Computed values

When a regular Si–O bond near the SiO2/4H-SiC interface on the polar faces (1.7 Å into the amorphous SiO2 from interface 1, the Si face, (0001), of 4H-SiC against SiO2, total charge 0, reaction: among the atoms of Si-O + HF, a step that breaks F-H and forms Si-F and O-H) is calculated with r2SCAN + harmonic transition-state theory (remark: one path at one site in one model; a more direct path may be much lower; only H's modes are counted, with one too many at the saddle; no tunnelling; not checked against measurements), the forward kinetic isotope effect, k_H/k_D, at 125 °C is 1.6 and the forward kinetic isotope effect, k_H/k_D, at 400 °C is 1.3.